Compound & Case & Method & Remark & Ionization potential [eV] \\
\hline
Ga1 Se1 & atomically thin sheet & r²SCAN & - & 6.07 \\
S1 Se1 Zr1 & atomically thin sheet & optB86b-vdW & doubtful & 5.97 \\
Hf1 S1 Se1 & atomically thin sheet, lattice parameters set to PtSSe values & PBE & - & 5.58 \\
Ge1 Sb2 Se4 & atomically thin sheet, uniaxially strained in-plane by -1%, normal to a shortest lattice vector & LDA & doubtful & 4.86 \\